Calculated properties

Mg₂SeTe in R-3m, no. 166 / GGA-PBEsol (remark: without LO-TO splitting) / maximum zone-center phonon frequency (no LO-TO splitting): 302 1/cm
Ga2AlP3 in I-4m2, -0.75% biaxial strain in the (001) plane / GGA-PBEsol (remark: without LO-TO splitting) / maximum zone-center phonon frequency (no LO-TO splitting): 450 1/cm